Calculated properties

formula; symmetry; case; functional; result
SrSbO2Cl; Cmcm; (100) facet, 8.5 Å thick film; HSE12; calculated lowest direct bandgap 3.119 eV
Ta2Ti; I4/mmm; (110) facet, 13.9 Å thick film; HSE06; density of electronic states g(E) within roughly 0.2 eV on either side of the Fermi level 1.131 states/eV per atom